{"formula": "CdSnZnO3", "sg": "P21/m", "case": "(010) surface, 4.4 Å film", "xc": "r2SCAN+D3(BJ)", "surface energy [J/m²]": 0.7}
{"formula": "La2RhGa", "sg": "P21/m, monoclinic", "case": "(010) surface plane, 5.9 Å thick", "xc": "DFT (r2SCAN)", "surface energy [J/m²]": 0.9}
{"formula": "Zr4NbC4", "sg": "I4/m", "case": "(001) surface, 9.3 Å film", "xc": "DFT-PBEsol", "surface energy [J/m²]": 1.8}
{"formula": "CaY2O2", "sg": "I4/mmm, tetragonal", "case": "(100) surface plane, 3.9 Å thick", "xc": "DFT-PBEsol", "surface energy [J/m²]": 0.8}
{"formula": "La2ZnVO6", "sg": "R-3", "case": "(11-20) surface, 5.6 Å film", "xc": "PBEsol+SOC", "remark": "doubtful: it includes the strain energy of another functional's geometry", "surface energy [J/m²]": 0.8}
{"formula": "CuSn2As3", "sg": "Cc, monoclinic", "case": "(010) surface plane, 6.2 Å thick", "xc": "optPBE-vdW", "remark": "doubtful: it includes the strain energy of another functional's geometry", "surface energy [J/m²]": 0.7}
{"formula": "α-tellurium(IV) oxide", "sg": "P41212, tetragonal", "case": "(100) surface plane, 12.1 Å thick", "xc": "DFT-PBEsol", "surface energy [J/m²]": 0.5}
{"formula": "tetragonal GeP", "sg": "I4mm", "case": "(110) surface, 12.5 Å film", "xc": "PET-MAD-S 1.6 (machine-learned potential)", "surface energy [J/m²]": 0.6}